Calculated properties

Within r²SCAN+rVV10, rock-salt PbSe (Fm-3m) is found to have a calculated band gap of 0.6 eV. When it is measured, the band gap is 0.28 eV (cubic).
Within r²SCAN, YCoC (P42/mmc) is found to have a calculated band gap of 0.0 eV. In the lab, YCoC (P42/mmc) shows a band gap of 0 eV (a metal, no gap).
Within HSE06, a random alloy of BiSb3GeTe7 (P-3m1) is found to have a calculated band gap of 0.7 eV.
The random-alloy phase of Cu$_{x}$Ag$_{1-x}$CrSe$_{2}$ (x = 0.5) (R3m, #160) was studied in HSE06, where its calculated band gap equals 1.1 eV.
RhSn (P2$_{1}$3, #198) was studied in r²SCAN, where its calculated band gap equals 0.0 eV.
Within HSE06, a random alloy of Ba2V0.5Fe0.5O4 (P21/c) is found to have a calculated band gap of 3.4 eV.
Within HSE06, the random-alloy phase of Cu$_{2}$Zn$_{0.625}$Mg$_{0.375}$SiS$_{4}$ (Pmn2$_{1}$, #31) is found to have a calculated band gap of 2.8 eV.
Within r²SCAN+rVV10, Bi$_{4}$As$_{2}$Se$_{3}$ (P$\bar{3}$m1, #164) is found to have a calculated band gap of 0.5 eV.
Within r²SCAN+rVV10, chalcopyrite zinc tin arsenide (I$\bar{4}$2d, #122) is found to have a calculated band gap of 0.4 eV. When it is measured, the band gap is 0.73 eV (chalcopyrite, at Γ).
A random alloy of Pt0.743Po0.257S2 (P-3m1) was studied in HSE06, where its calculated band gap equals 1.3 eV.